DFT results

monoclinic Ba2CaPbS4 (P2/m)
functional: LDA
ΔHf: -1.82 eV per atom

triclinic ordered HfSe2Br1.5Cl0.5 (P1)
functional: r²SCAN+D3(BJ)
ΔHf: -1.39 eV per atom

monoclinic BaIn4Bi2 (C2/m)
functional: PET-OMAD-S (machine-learned potential)
remark: doubtful: it relaxed to a cell whose proportions differ from the given one's by over 8%
bulk modulus B0: 33 GPa

rhombohedral K4ZnSb2 (R-3m)
functional: r2SCAN
length of lattice vector a: 6.002 angstrom
lattice parameter c: 28.82 angstrom
density: 2.578 g/cm^3
average nearest-neighbor distance: 3.108 angstrom
smallest first-neighbour distance of zinc: 2.472 angstrom
maximum distance from Zn to its first-shell neighbors: 2.472 angstrom

cubic W6AlSi (Pm-3)
functional: SevenNet-0 (machine-learned potential)
ΔHf: -0.19 eV per atom

La3Y3Zn3AlGa2 (Imm2)
functional: HISS+SOC
mean atomic volume: 25.2 Å³/atom

trigonal YbIn2Sb2 (P-3m1)
functional: PBEsol
mean atomic volume: 29.6 Å³/atom

Cs2RbTlCl4 (I4/mmm), -2% uniaxial strain along [001]
functional: PBEsol
energy difference ΔE with respect to the unstrained lattice: 2.065 meV/atom
stress along the uniaxial loading direction (positive for tension): -0.857 GPa